{"compound": "zinc nickel oxide (Zn₃NiO₄)", "space_group": "Cmmm", "method": "DFT (r2SCAN)", "remark": "not the ground state", "Hill-averaged shear modulus GH [GPa]": 78.57, "E_Hill [GPa]": 208.2, "max. atomic spin moment ms [μ_B]": 1.666, "Voigt-Reuss-Hill Poisson ratio ν_VRH": 0.325, "longitudinal acoustic velocity (polycrystalline average) [km/s]": 6.618, "transverse sound velocity vt of the polycrystalline aggregate [km/s]": 3.368}
{"compound": "Ag4Te3SeS2", "space_group": "Cm", "method": "PET-OMat-S (machine-learned potential)", "Hill-averaged shear modulus GH [GPa]": 7.54, "E_Hill [GPa]": 21.29, "frequency of the highest optical mode at Γ in the computed cell [cm-1]": 291.9, "ΔE_mix vs. C2/m Ag₂Te₂S and C2/m Ag₂Se₂S [meV atom⁻¹]": -0.249, "Voigt-Reuss-Hill Poisson ratio ν_VRH": 0.412, "longitudinal acoustic velocity (polycrystalline average) [km/s]": 2.927}
{"compound": "cesium gold zinc telluride (CsAuZnTe₂)", "space_group": "Cmme", "method": "WC", "Hill-averaged shear modulus GH [GPa]": 5.66, "E_Hill [GPa]": 15.66, "Voigt-Reuss-Hill Poisson ratio ν_VRH": 0.383}
{"compound": "sodium zinc indium sulfide (NaZn₂InS₄)", "space_group": "Cm", "method": "DFT (r2SCAN)", "Hill-averaged shear modulus GH [GPa]": 13.23, "E_Hill [GPa]": 36.52, "frequency of the highest optical mode at Γ in the computed cell [cm-1]": 346.5, "Voigt-Reuss-Hill Poisson ratio ν_VRH": 0.380, "longitudinal acoustic velocity (polycrystalline average) [km/s]": 4.325, "transverse sound velocity vt of the polycrystalline aggregate [km/s]": 1.903}
{"compound": "In₂Ga₂N₃As", "space_group": "Cm", "method": "PET-OMat-S (machine-learned potential)", "Hill-averaged shear modulus GH [GPa]": 44.17, "E_Hill [GPa]": 113.7, "Voigt-Reuss-Hill Poisson ratio ν_VRH": 0.286, "empirically estimated Vickers hardness [GPa]": 6.670, "longitudinal acoustic velocity (polycrystalline average) [km/s]": 4.925, "transverse sound velocity vt of the polycrystalline aggregate [km/s]": 2.694}
{"compound": "thallium mercury bromide (Tl₂HgBr₄)", "space_group": "C2/m", "method": "PET-MAD-S 1.6 (machine-learned potential)", "Hill-averaged shear modulus GH [GPa]": 5.60, "E_Hill [GPa]": 14.44, "Voigt-Reuss-Hill Poisson ratio ν_VRH": 0.290, "longitudinal acoustic velocity (polycrystalline average) [km/s]": 1.728, "transverse sound velocity vt of the polycrystalline aggregate [km/s]": 0.941, "θD^el [K]": 95.66}
{"compound": "VCr4Al", "space_group": "P4/mmm", "method": "SevenNet-l3i5 (machine-learned potential)", "Hill-averaged shear modulus GH [GPa]": 46.25, "E_Hill [GPa]": 128.2, "C11 [GPa]": 232.8, "C12 [GPa]": 152.9, "C13 [GPa]": 158.1, "C33 [GPa]": 288.2}
{"compound": "ordered SnS₁.₂Se₀.₈", "space_group": "C2/m", "method": "PET-OMat-S+D3(BJ) (machine-learned potential)", "Hill-averaged shear modulus GH [GPa]": 17.92, "E_Hill [GPa]": 45.15, "Voigt-Reuss-Hill Poisson ratio ν_VRH": 0.260}
{"compound": "intermetallic Ti₂PtAl₃", "space_group": "Cmmm", "method": "PET-OMAD-S (machine-learned potential)", "Hill-averaged shear modulus GH [GPa]": 76.06, "E_Hill [GPa]": 192.0, "Voigt-Reuss-Hill Poisson ratio ν_VRH": 0.262, "longitudinal acoustic velocity (polycrystalline average) [km/s]": 5.886, "transverse sound velocity vt of the polycrystalline aggregate [km/s]": 3.343, "θD^el [K]": 447.5}
{"compound": "Ti₆In₆PN₂", "space_group": "C2/m", "method": "PET-OMAD-S (machine-learned potential)", "Hill-averaged shear modulus GH [GPa]": 58.30, "E_Hill [GPa]": 146.6, "frequency of the highest optical mode at Γ in the computed cell [cm-1]": 561.6, "ΔE_mix vs. R3̄m Ti₂In₂N and R3̄m Ti₂In₂P [meV atom⁻¹]": 27.51, "Voigt-Reuss-Hill Poisson ratio ν_VRH": 0.257, "longitudinal acoustic velocity (polycrystalline average) [km/s]": 5.173}
{"compound": "magnesium metavanadate", "space_group": "C2/m", "method": "DFT (r2SCAN)", "remark": "doubtful: this method may have relaxed the cell to another structure than the given one", "Hill-averaged shear modulus GH [GPa]": 26.80, "E_Hill [GPa]": 66.79}
{"compound": "Au₂SeCl₂", "space_group": "P1̄", "method": "DFT-PBEsol", "Hill-averaged shear modulus GH [GPa]": 7.54, "E_Hill [GPa]": 19.70, "Voigt-Reuss-Hill Poisson ratio ν_VRH": 0.305, "longitudinal acoustic velocity (polycrystalline average) [km/s]": 1.876, "transverse sound velocity vt of the polycrystalline aggregate [km/s]": 0.993}